[r2SCAN] amorphous indium gallium zinc oxide with an atomic ratio of In:Ga:Zn = 5:1:6, O atom (bonded to 2 In and 2 Zn; 3.25 Å from the defect) at interstitial H (charge -1; as H on metal; nearest metals Zn at 1.6 Å, Zn at 1.7 Å, In at 3.1 Å, In at 3.4 Å and Zn at 3.4 Å) (remark: such values missed their lab check; a learned potential made the glass; usually not the lowest form at this charge; includes a lasting rearrangement of the glass): ¹⁷O C_Q = 2.70 MHz, asymmetry parameter η of the electric field gradient tensor = 0.35
[r²SCAN+rVV10] (3 OH + H2O)/GaN(0001) with one adsorbate atop every surface Ga, band of the O-H stretch of weakly hydrogen-bonded OH bonded to Ga (the lower in wavenumber of 2 such; 5 modes per cell), 1.0 nm² cell (remark: the slab has an unscreened polarization field): mean bond distance of the stretching bonds = 0.970 Å, Cartesian force constant of the bonded pair projected onto the bond axis = 46.4 eV/Å², hydrogen-bonded H···O separation = 2.30 Å
[B3LYP-D4/C-PCM] breaking of the Si-O bond in a cluster model of SiO2, SiF3-OSiH3, on reaction with HF in the aqueous phase, 4 further explicit waters, etchant at 1 mol/L, associative path (remark: this method missed its lab check): Gibbs free energy rise ΔG (25 °C, between the two barrier-defining points of ωB97M-V) = 26.6 kJ/mol
[HSE06] monoclinic ZrO2 (P21/c), Sc on Zr's site next to a vacancy of O, charge 0, spin 1/2, on the O site with 3 Zr at a mean 2.09 Å, about C1 symmetry, nucleus: O with 4 Zr at 2.16 to 2.28 Å, 2.21 Å from the atom with the most spin: p-projected spin magnetization within the atom's PAW sphere = 0.005 electrons
[HSE06 on r²SCAN geometries] amorphous GaZnO_x (Ga/Zn = 1/1), H atom (neighbours Zn at 1.57 Å (which has 3 O), Ga at 1.84 Å (4 O); nearest O at 2.32 and 2.50 Å) at an O vacancy holding one H (charge -1; as H on metal; the missing O was bonded to 1 Ga and 3 Zn; nearest metals Zn at 1.7 Å, Ga at 1.7 Å, Zn at 1.8 Å, Zn at 2.1 Å and Zn at 3.7 Å) (remark: such values missed their lab check, which had only other elements; a learned potential made the glass; it may ionize in a larger cell; metals trap two of the electrons): ²H quadrupolar coupling constant (C_Q) = 0.068 MHz, asymmetry parameter η of the electric field gradient tensor = 0.33
[PBEsol] bare Ru(0001), band of the C-H stretch of CH3 bonded to N (the higher in wavenumber of 2 such; 2 modes per cell) at the reacting site before the step NMe2* → NMe* + CH3* (earlier: NMe2 is adsorbed alone), 1.0 nm² cell: mean bond distance of the stretching bonds = 1.109 Å
[r²SCAN ΔSCF on r²SCAN+rVV10 geometries] bare Ir(111) surface, C atom (bonded to 3 H and N; one of 4 alike) of intact adsorbed W(NtBu)2(NMe2)2, coverage 0.63 per nm² (remark: its lab check passed, but had no case like this): C 1s core-level binding energy relative to E_F (calibrated against one experimental peak) = 284.87 eV
[PBEsol] monoclinic ZrO2, space group P21/c, anion-doped with carbon (3.12% of anion sites) and containing 3.12% compensating oxygen vacancies, stress-free, Zr32C2O60 cell (remark: not checked against measurements): energy relative to the polar o-phase (Pca2_1) = -43.8 meV per formula unit